* CrPtTe2 (space group #164), (11-20) facet, 4.2 Å film: PBEsol electronic DOS in a window of about ±0.2 eV centered on the Fermi energy 0.523 states/eV per atom, maximum site-projected spin moment 2.829 Bohr magnetons
* TiV4Si3 (space group #140), (101) facet, 6.3 Å film: PBE electronic DOS in a window of about ±0.2 eV centered on the Fermi energy 1.029 states/eV per atom
* CaMnBi2 (space group #129), (100) facet, 6.8 Å film: PBE (remark: not the ground state) electronic DOS in a window of about ±0.2 eV centered on the Fermi energy 0.648 states/eV per atom, spin polarization near EF 12.33 %, maximum site-projected spin moment 3.055 Bohr magnetons
* fluorite-type CoSi2, (110) facet, 9.4 Å film: PBEsol electronic DOS in a window of about ±0.2 eV centered on the Fermi energy 0.550 states/eV per atom